DFT results

Free holes in Cs2MgFe(CN)6 (Fm-3m, No. 225) was studied in r2SCAN with spin–orbit coupling, where its maximum PF/τ at 300 K equals 19 ×10¹⁰ W/(m K² s), its maximum PF/τ at 600 K equals 25 ×10¹⁰ W/(m K² s) and its maximum PF/τ at 900 K equals 24 ×10¹⁰ W/(m K² s).